{"formula": "an isolated pair of neutral Re and Au atoms", "case": "lowest electronic state found, spin-unrestricted", "xc": "scalar-relativistic LDA", "remark": "unlike r2SCAN's", "net number of unpaired spins (1 Å apart)": 2, "net number of unpaired spins (1.1 Å apart)": 2, "net number of unpaired spins (1.4 Å apart)": 0.00, "net number of unpaired spins (1.5 Å apart)": 0.00, "net number of unpaired spins (1.6 Å apart)": 2, "net number of unpaired spins (2 Å apart)": 4}
{"formula": "O + Co system (two neutral atoms in free space)", "case": "lowest-energy spin-unrestricted solution found", "xc": "scalar-relativistic r2SCAN", "net number of unpaired spins (0.9 Å apart)": 3, "net number of unpaired spins (1 Å apart)": 3, "net number of unpaired spins (1.1 Å apart)": 3, "net number of unpaired spins (1.2 Å apart)": 3, "net number of unpaired spins (1.3 Å apart)": 3, "net number of unpaired spins (1.4 Å apart)": 3}